First-principles data

Calculations on a silver atom occupying a gold lattice site in AuCoNSr2 (space group P4/mmm) (substituted fraction x = 1/6) with SevenNet-l3i5 (machine-learned potential) yield a substitution energy of 0.8 eV. With r²SCAN, we obtain for the neutral antimony vacancy in BGaPSb (space group P3m1) (periodic cell with 36 atoms) a largest shift of a host atom of 0.438 Å. With PBEsol, we obtain for NbNiO4 (space group C2/m) an elastic Debye temperature of 501.7 K. Calculations on the (100) surface of Ga4GeSb2Te (space group I-42m) (6.0 Å film) with LDA yield an electron affinity of 4.5 eV. Calculations on a (11-20) slab of GeO6PbTe (space group P312) (7.7-Å-thick slab) with N12 yield an ionization potential of 7.0 eV. Calculations on a slab model of the (010) surface of AlIrLa (film thickness ~8 Å, plane indexed on the ordered lattice, Sb replacing the outermost Al atoms) with PBEsol yield a work function of 3.4 eV. With GAM, we obtain for CaHfCu4Al2 (space group P-6m2) a density of states within about 0.4 eV of the Fermi level of 0.438 states/eV per atom. With PBEsol, we obtain for AuFeO6Sr2 (space group R-3) (remark: not the ground state; doubtful) a volume of 12 Å³ per atom. With r2SCAN+D3(BJ), we obtain for neutral fluorine in an interstitial position in Cd3Mg2S8Zn3 (space group Pm) (pure-element reservoirs, 32-atom supercell) a formation energy of -2.3 eV. Calculations on a neutral zinc antisite on the silicon site in Cu2Se3SiTeZn (space group Cm) (pure-element reservoirs, 32-atom supercell) with mBEEF (remark: doubtful: it includes the strain energy of another functional's geometry) yield a formation energy of 0.0 eV. Calculations on a (100) slab of AlGa3La (space group I4mm) (4.5-Å-thick slab) with r²SCAN (remark: doubtful) yield a density of states within about 0.2 eV of the Fermi level of 0.705 states/eV per atom. With MACE-MPA-0 (machine-learned potential), we obtain for a 2D slab of Hf2Se7TeTi2 (space group Pm) (1 layer thick) (remark: doubtful: it includes the strain energy of another functional's geometry) a formation energy of -1.2 eV per atom.